Calculated properties

Calculations on InSb in Immm, No. 71 with PBE yield a density of states within about 0.2 eV of the Fermi level of 0.391 states/eV per atom and a mean Fermi velocity of 12.43 10⁵ m/s.
Calculations on EuNiGa3 in Pm-3m, No. 221 with PBE+U yield a volume of 18.4 Å³/atom.